First-principles data

We ran PBEsol ΔSCF on r2SCAN+rVV10 geometries on a surface Zn atom (bonded to H, 2 F and 2 O; 0.9 Å below the adsorbate-free surface's top heavy atom) beside reacted B2H6 (rearranged) on fluorinated wurtzite ZnO(10-10) with 11.9 F per nm² (surface coverage 0.75 nm⁻²) (remark: its lab check passed, but had no case like this; the surface is metastable, as it has a lower form; its calibration, in a metal, may not carry over; other products may be lower) and found that its Zn 2p3/2 core ionization energy (relative to the vacuum level of the surface with no adsorbate, calibrated using one experimental peak) is 1028.29 eV.
When the first transition state in the aqueous cleavage of the Al-O bond of Al(OH)2(H2O)-OAl(OH)2(H2O) (a cluster model of Al2O3) by HCl (3 further explicit waters, etchant at 1 mol/L, its parts already together, a path on which the metal first binds the new group; at this point: Al-Cl forms and H transfer) is calculated with B3LYP-D4/C-PCM, the distance between the central Al and the leaving O is 1.829 Å, the imaginary-mode frequency ν<sub>i</sub> (magnitude) is 587 cm-1, the incipient Al–Cl bond length is 2.638 Å and the angle θ between the incipient bond and the bond to the leaving group (LG) is 84 °.
We ran r2SCAN + transition-state theory with a kT/h prefactor on oxygen vacancy (V_O) close to the interface between amorphous Al<sub>2</sub>O<sub>3</sub> and amorphous SiO<sub>2</sub> (2.6 Å into the amorphous Al2O3 from interface 1, total charge +2, reaction: H in the O vacancy + H on a nearby anion → the vacancy + H2) (remark: one path at one site in one model; the H2 is bound to the site; not checked against measurements) and found that its log10(k<sub>f</sub>/s⁻¹) with zero-point energy correction at 125 °C is 10.1 and its log10(k<sub>f</sub>/s⁻¹) with zero-point energy correction at 400 °C is 11.5.
We ran DD-r2SCAN on a Se<sub>O</sub> center in baddeleyite (ZrO<sub>2</sub>) (O site with Zr coordination number 3 and average bond distance 2.09 Å, supercell moment 0 μB for charge +4, 1 μB for charge +3, metastable atomic arrangement for charge +4) (remark: it has rearranged away from the named sites; one charge is never the lowest (negative U); such values missed their lab check) and found that its structural relaxation energy of the q = +4 state from the atomic positions of the q = +3 state is 2.14 eV, its Huang–Rhys factor S for relaxation in charge state +4 from the geometry of charge state +3 is 40, its accepting-mode phonon energy ħΩ for charge state +4, along the +4/+3 configuration coordinate is 51 meV, its structural relaxation energy of the q = +3 state from the atomic positions of the q = +4 state is 1.64 eV, its Huang–Rhys factor S for relaxation in charge state +3 from the geometry of charge state +4 is 70 and its accepting-mode phonon energy ħΩ for charge state +3, along the +4/+3 configuration coordinate is 21 meV.
When the reaction W-O + HBr → W-Br + H-O of one molecule with one W-O bond in non-crystalline WO<sub>3</sub> (at one 1.7 Å bond picked for a low transition state, with the attacked W bonded to 4 O, and the leaving O to 1 W) is calculated with r2SCAN on r2SCAN+rVV10 geometries (remark: the same calculation in r2SCAN+rVV10 missed its lab check on reaction energies; a learned potential made the glass; other bonds change too; its cells are open ones, with large voids; the search is unsure in glasses with a metal; the molecule splits at another bond first; the attacked bond doesn't fully break), the net reaction energy E<sub>rxn</sub> (reference: molecule in vacuum and empty glass matrix, negative values favorable) is -0.99 eV.
When an O atom (bonded to 2 In and 2 Zn; 3.57 Å from the defect) at an O vacancy (charge 0; the missing O was bonded to 1 In and 3 Zn; nearest metals In at 2.1 Å, Zn at 2.2 Å, Zn at 2.5 Å, Zn at 2.7 Å and Zn at 3.1 Å) in amorphous indium-zinc oxide (1:5 In:Zn) is calculated with DFT (r2SCAN) (remark: such values missed their lab check; a learned potential made the glass; it may ionize in a larger cell), the oxygen-17 quadrupolar coupling C_Q is 2.59 MHz and the quadrupolar asymmetry parameter η<sub>Q</sub> is 0.28.
We ran DFT-PBEsol on the band of the in-plane vibration of H bonded to three Mo (mixed with the up-and-down vibration of H bonded to three Mo; the lower in wavenumber of 2 such; one mode per cell) at the reacting site before the step Et* + H* → C2H6 (earlier: C2H6 dissociates at a bond to H) on bare Mo(110) (1.1 nm² cell) (remark: such values missed their lab check in r2SCAN+rVV10) and found that its harmonic wavenumber is 846 cm-1.
We ran transition-state theory on r2SCAN+rVV10 on the reaction La-O + H2 → La-H + H-O of one molecule with one La-O bond in non-crystalline La<sub>2</sub>O<sub>3</sub> (single representative site, r(La–O) = 2.31 Å, 5 O on the attacked La, 4 La on the leaving O, angles to the bond 98°/103°/124°) (remark: not checked against measurements; a learned potential made the glass; other bonds change too; may be several orders of magnitude too high; the search is unsure in glasses with a metal; the attacked bond doesn't fully break; no tunnelling or back reaction) and found that its decadic logarithm of the rate coefficient in s⁻¹ for a molecule in the site neighbouring the bond at 25 °C is 10.0 and its lg r at 25 °C (reaction frequency r per bond in s⁻¹, gas uptake equilibrated at 1 bar) is -7.9.
When an O atom (bonded to 1 In, 1 Ga and 1 Zn at 1.85 to 2.12 Å) in non-crystalline In–Ga–Zn oxide with [In]:[Ga]:[Zn] = 5:1:6 (pristine, quenched model 5) is calculated with DFT (r2SCAN) (remark: such values missed their lab check; a learned potential made the glass; the sign means little, as η is near 1), the oxygen-17 quadrupolar coupling C_Q is 4.67 MHz and the quadrupolar asymmetry parameter η<sub>Q</sub> is 0.98.
When an O vacancy near the interface of amorphous Al2O3 on bixbyite In2O3(001) (3.1 Å into the amorphous Al2O3 from interface 2, at a site bonded to 3 Al) is calculated with hybrid DFT (HSE06) (remark: one site in one model; one charge is only metastable; not converged with the cell's size; a lower structure may be missing; this method missed its lab check), the defect level (+2/0) above E<sub>V</sub> of a-Al<sub>2</sub>O<sub>3</sub> is 3.69 eV and the energy from the +2/0 transition level up to the amorphous Al<sub>2</sub>O<sub>3</sub> CBM is 1.75 eV.
We ran transition-state theory on r2SCAN+rVV10 with PBEsol's prefactor on a single P adatom on the Rh(110) surface (remark: this method missed its lab check on barriers; the slab's magnetism may be an artefact) and found that its adatom hop rate per path along the easy diffusion direction at 25 °C is 6.5e+07 s⁻¹, its adatom hop rate per path along the easy diffusion direction at 100 °C is 5.5e+08 s⁻¹, its adatom hop rate per path along the easy diffusion direction at 250 °C is 6.2e+09 s⁻¹ and its adatom hop rate per path along the easy diffusion direction at 400 °C is 2.4e+10 s⁻¹.
We ran rev-vdW-DF2 on a layer of atomic hydrogen on the (100) surface of copper (15.4 H/nm²) (remark: this method missed its lab check on pure metals) and found that its Ē_ads per H atom (½ H<sub>2</sub>(g) reference, negative = exothermic) is -0.02 eV.
We ran rev-vdW-DF2 on the band of the O-H stretch of OH bonded to B (one mode per cell) at the reacting site before the step B-O-H* + Hf(NMe2)4 → B-O-Hf(NMe2)3* + HNMe2 (earlier: BCl3 binds at O-H and loses Cl as HCl, then H2O replaces the grafted group's Cl with OH, releasing HCl (twice)) on (101) surface of α-cristobalite SiO<sub>2</sub> with 4.9 Q³ silanols/nm² (cell area 1.6 nm²) and found that its average length of the stretching bonds is 0.973 Å.
We ran ωB97X-D3(BJ) on the transition state of the gas-phase protolysis PtHCl(CO)2 + H2 → PtH2(CO)2 + HCl (singlet path) and found that its absolute frequency of the imaginary mode is 713 cm-1, its bond length d_Pt–H of the additional bond between the two reacting species is 1.84 Å, its Mayer bond order (MBO) of the additional Pt–H bond linking the reactants is 0.26 and its sum of Hirshfeld charges on the atoms of the first reactant is -0.04 e.
When GaN (P63mc) at a doping level of 2.7×10²¹ cm⁻³ (6.25% substitution of Ga by Ti) (neutral-dopant supercell, cell held at the pristine r2SCAN lattice, mirror-only site symmetry, spin-orbit coupling omitted) is calculated with LAK on r2SCAN geometries (remark: not checked against measurements; another form is close in energy, and other methods may prefer it; dopant states pin the Fermi level, so the carrier count is an estimate), the titanium character of the conduction band edge is 0.8 % and the exchange splitting of the conduction band minimum (minority minus majority spin) is 0.019 eV.
We ran TASK on r2SCAN geometries on AlSb (F-43m) with Cd on 3.12% of the Al sites (5.4×10²⁰ cm⁻³) (periodic array of neutral dopants, at the undoped r2SCAN+rVV10 lattice, no spin-orbit coupling) (remark: not checked against measurements) and found that its CBM-referenced L-valley energy of the dopant-free host is 0.373 eV, its dopant-induced change in the L-valley offset from the conduction band edge is -0.001 eV, its height of the zone-center valley above the bottom of the conduction band in the pure host is 0.956 eV and its doping-induced shift of the Γ valley relative to the conduction band edge is -0.005 eV.
We ran HISS on P on Si's site with added H near the interface of HfO2/SiO2 on Si(001) (7.2 Å into the silicon from its upper (001) interface with SiO<sub>2</sub> (interface 1)) (remark: one site in one model; the passivant doesn't stay bonded at the defect; the same calculation in HSE06 missed its lab check) and found that its ε(+2/0) − E<sub>VBM</sub>, Si is 0.51 eV.
When an O atom (bonded to 4 Zn; 2.73 Å from the defect) at an O vacancy holding two H (charge +2; as one H on metal and a hydroxyl; the missing O was bonded to 4 Zn; nearest metals Zn at 1.8 Å, Zn at 1.9 Å, Zn at 2.1 Å, Zn at 2.4 Å and Zn at 3.4 Å) in amorphous gallium-zinc oxide (1:2 Ga:Zn) is calculated with LAK on r2SCAN geometries (remark: such values missed their lab check; a learned potential made the glass), the oxygen-17 quadrupolar coupling C_Q is 3.36 MHz.
We ran r2SCAN molecular dynamics on one impact of a neutral 25 eV Ar atom on clean Ru(0001) (incidence along the surface normal, impact parameters of 1.49 Å and 1.54 Å with respect to two first-layer Ru atoms, surface temperature 0 K, depth counted downward from the top host atom) (remark: one trajectory, not a mean) and found that its depth of the projectile at t = 36.4 fs is -0.53 Å, its depth of the projectile at t = 74.8 fs is -0.90 Å, its depth of the projectile at t = 95.2 fs is -1.56 Å, its depth of the projectile at t = 113.2 fs is -2.21 Å, its depth of the projectile at t = 147.4 fs is -3.51 Å and its depth of the projectile at t = 164.4 fs is -4.15 Å.
When the S<sub>O</sub>-Fe<sub>Ga</sub> associate in beta-Ga<sub>2</sub>O<sub>3</sub> in No. 12 (charge state 0, S = 5/2, at the O site coordinated by 3 Ga (mean bond length 1.91 Å) and the Ga site coordinated by 6 O (mean bond length 2.00 Å), approximately C1 symmetry) is calculated with DD-PBE0 on HSE06 geometries, the total iron spin population is 4.26 electrons, the total gallium spin population is 0.04 electrons, the total oxygen spin population is 0.56 electrons and the total sulfur spin population is 0.13 electrons.
We ran harmonic transition-state theory on RPBE//rev-vdW-DF2 on the reaction ScCp2Cl* → ScCpCl* + (Cp)* on Al/Sc-terminated Al3Sc(111) precovered with 3.4 CH3CH(CH2)CH3 per nm² (2.03 nm² cell) (remark: DFT didn't follow the whole path; may be too fast, as any rise to the separated fragments isn't counted) and found that its log10 γ (reaction probability per gas-phase collision with the surface, no blocking by the layer, 300 °C) is -57.8.
We ran rev-vdW-DF2//r2SCAN+rVV10 on initially bare β-Si3N4(10-10), after adsorbing 3.0 HBr per nm² (1.32 nm² cell) (remark: a rebuilt layer, which a real surface needn't reach) and found that its shift of the vacuum level from the unmodified surface, relative to the potential deep in the slab is -0.51 eV.
We ran DFT (r2SCAN) on a Rh<sub>Zr</sub> center in ordered Hf<sub>0.5</sub>Zr<sub>0.5</sub>O<sub>2</sub> in No. 65 and found that its Bader charge on Rh for defect charge state q = +2 is 2.03 e, its Bader charge on Rh for defect charge state q = +1 is 1.89 e, its Bader charge on Rh for defect charge state q = 0 is 1.70 e, its Bader charge on Rh for defect charge state q = -1 is 1.44 e, its Bader charge on Rh for defect charge state q = -2 is 1.12 e and its Bader charge on Rh for defect charge state q = -3 is 0.78 e.
We ran RPBE on r2SCAN geometries on Ir diffusing by the vacancy mechanism in orthorhombic TiSi<sub>2</sub> in No. 63 (Si-site substitution plus Si vacancy, a < c < b cell convention, element-rich limits at the elemental phases or spontaneous vacancy onset, ignoring other compounds) (remark: the same calculation in r2SCAN missed its lab check; diffusion in real samples may be far faster) and found that its diffusion activation energy at the equilibrium vacancy concentration under Ti-rich conditions is 1.38 eV and its diffusion activation energy at the equilibrium vacancy concentration under Si-rich conditions is 2.07 eV.